Measurements on MoB2 (phase not stated) at ambient pressure find a band gap of 0 eV (a metal, no gap). Within HSE12s, β-molybdenum diboride (space group R-3m) (pressure: 2.5 GPa) is found to have a calculated band gap of 0.00 eV.
Within r2SCAN+D3(BJ)-ATM, MgTi5 (space group P-6m2) (pressure: 15 GPa) is found to have a calculated band gap of 0.00 eV.
Experiment gives YN (Fm-3m) a band gap of 1.5 eV. yttrium mononitride (YN) (space group P63/mmc) was studied in evGW0@r2SCAN, where its calculated band gap equals 1.71 eV.
Within DD-r2SCANH, Mg2CuAlSe4 (space group I-42m) (biaxially strained by +1.5% in the (100) plane) is found to have a calculated band gap of 3.22 eV.
Cs4AuIBrCl (space group P2/m) was studied in rSCAN, where its calculated band gap equals 3.70 eV.
RbK2Br3 (space group P-3m1) (in the RbK2I3 lattice) was studied in r2SCANh, where its calculated band gap equals 5.07 eV.
Within MS0, In4P3As (space group P3m1) is found to have a calculated band gap of 0.66 eV.
LiSr2O6I (space group R-3) was studied in MN15, where its calculated band gap equals 6.55 eV.
Experimentally, unstrained ScN (Fm-3m) has a band gap of 0.9 eV. rock salt scandium mononitride (space group Fm-3m) (uniaxial strain ε = +3% along [111]) was studied in HSE06, where its calculated band gap equals 0.86 eV.
Within HSE12s, Nb2PdSi2 (space group Immm) (uniaxial [100] strain of +1.5%, laterally clamped) is found to have a calculated band gap of 0.00 eV.
Within HSE06, InGa2AlO6 (space group R-3) (pressure: 2.5 GPa) is found to have a calculated band gap of 4.51 eV.
AuAlSe2O8 (space group C2/m) was studied in AM05, where its calculated band gap equals 1.77 eV.
Within PBEsol+D3(BJ), copper(II) oxide (CuO) (space group P3221) is found to have a calculated band gap of 0.00 eV.
Nb3W3Mo3MnFe2 (space group Imm2) was studied in HSE06, where its calculated band gap equals 0.00 eV.
Within PBEsol, HfTiSe4 (space group P2/m) is found to have a calculated band gap of 0.00 eV.
Within AM05, Ca4SeS5 (space group Cm) is found to have a calculated band gap of 1.58 eV.
In the lab, unstrained GaN (wurtzite, P63mc) shows a band gap of 3.44 eV (300 K). Within HSE06, gallium(III) nitride (GaN) (space group R3m) (in the AlN lattice) is found to have a calculated band gap of 3.77 eV.
Within evGW0@r2SCAN, Be2AsN3 (space group Cmc21) is found to have a calculated band gap of 5.55 eV.
Within LDA, Fe3CoMn2 (space group P4/mmm) (at 10 GPa) is found to have a calculated band gap of 0.00 eV.
Within PBEsol, Sc2ZrN3 (space group Immm) is found to have a calculated band gap of 0.00 eV.
Ga2Al2AsBi3 (space group P3m1) was studied in LAK, where its calculated band gap equals 0.00 eV.
In the lab, Al2O3 (phase not stated) shows a band gap of 9.2 eV. Within sX-LDA, aluminium oxide (Al2O3) (space group R-3) is found to have a calculated band gap of 7.61 eV.
PtTeS (space group P3m1) was studied in HSEsol, where its calculated band gap equals 0.00 eV.
Sc2HfTe4 (space group Cmmm) was studied in HSE06, where its calculated band gap equals 0.00 eV.